Calculated properties

Q: What does DFT (r2SCAN) give for HfTa2Fe3 intermetallic [P4/mmm]?
A: The C_abs/V of a small sphere in water (400–700 nm) is 11 μm²/μm³ and the C_abs/V of a small sphere in water (700–1350 nm) is 4.5 μm²/μm³.